Calculated properties

Compound; Space group; Functional; Result
InSBr (indium thiobromide); P2₁/c, monoclinic; r²SCAN+rVV10; "electron effective mass at 9° from c* 0.38 m_0; conduction-band effective mass along b 0.45 m_0; effective electron mass at 9° to the a direction 0.47 m_0"
SrLaCuTeSe2; Cmcm; r²SCAN+rVV10; "principal EFG component Vzz at the Te site -13.4 ×10²¹ V/m²; (Vxx − Vyy)/Vzz at the Te site 0.48; principal EFG component Vzz at the Se site 10.9 ×10²¹ V/m²; (Vxx − Vyy)/Vzz at the Se site 0.07"